Computed values

PrP3O9 (space group C2221) was studied in r2SCAN meta-GGA, where its mean electron effective mass equals 0.69 electron masses.
Within r2SCAN+rVV10, C8H9N3O2 (space group P-1, triclinic) is found to have a mean electron effective mass of 9.20 electron masses.